crystal & symmetry & case & functional & result \\
\hline
LiB$_{2}$C$_{4}$ & No. 38 & - & DFT (PBE) & density of states within about 0.4 eV of the Fermi level 0.210 states/eV per atom \\
WPt & P4/mmm & neutral Pt vacancy, 32-atom cell & LAK & density of states within about 0.4 eV of the Fermi level 0.634 states/eV per atom \\
Zr$_{5}$C$_{3}$Si$_{2}$ & No. 12 & - & DFT (r2SCAN) & density of states within about 0.4 eV of the Fermi level 0.306 states/eV per atom \\
Ru$_{2}$CoSn & No. 225 & Co$_\text{Sn}^{0}$, simulation box of 32 atoms & rSCAN & density of states within about 0.4 eV of the Fermi level 0.825 states/eV per atom; spin polarisation near the Fermi level -36.09 %; net spin moment of the cell 33.56 μB; largest spin moment on one atom 2.293 μB \\